{"formula": "hexagonal close-packed Zr", "case": "neutral interstitial Zr, relative to the pure elements, supercell of 36 atoms", "xc": "EAM (force field)", "formation energy [eV]": 3.30}